Computed values

Q: What does DFT (r2SCAN) give for RbLu2F7 (P-31c, no. 163)?
A: The formation energy is -4.10 eV atom⁻¹.

Task: estimate the DFT (r2SCAN) result for BiNiReO6 (P21).
Answer: formation energy -1.48 eV atom⁻¹

Q: What does DFT (r2SCAN) give for Zr3Ti2Ir3 (P63/mcm)?
A: The formation energy is -0.87 eV atom⁻¹.

Q: What does DFT (PBE) give for LaB3O6 (R3, no. 146)?
A: The formation energy is -2.71 eV atom⁻¹.